Calculated properties

TiSi₅N₈ (R3̄m, no. 166) by r2SCAN => electron effective mass 0.71 m_0
Al₄PAs₃ (Pc, no. 7) by PBE+D3 (remark: doubtful) => electron effective mass 0.32 m_0